With HSE06 (relaxed in HSE06), we obtain for chlorine substituting for oxygen in amorphous indium gallium zinc oxide (In:Ga:Zn = 5:1:6) (EF = E_CBM, μ referenced to ½Cl2 and ½O2) (remark: a learned potential made the glass; not checked against measurements; the sites that gave a value needn't be typical; some sites trap no further electrons; some of its traps are shallow in r2SCAN, and may ionise in a larger cell) a standard deviation over sites of the formation energy (charge -1) of 0.41 eV.
With r2SCAN, we obtain for fluorine substituting for oxygen in amorphous indium gallium zinc oxide (In:Ga:Zn = 1:3:6) (EF = E_CBM, μ referenced to ½F2 and ½O2) (remark: a learned potential made the glass; not checked against measurements) a standard deviation over sites of the formation energy (charge +1) of 0.28 eV.
Calculations on an O vacancy in amorphous Ga-Sn oxide (Ga:Sn = 1:1) (Fermi level at the conduction band minimum, against ½O2) with HISS (remark: a learned potential made the glass; not checked against measurements) yield a standard deviation over sites of the formation energy (charge +2) of 0.95 eV.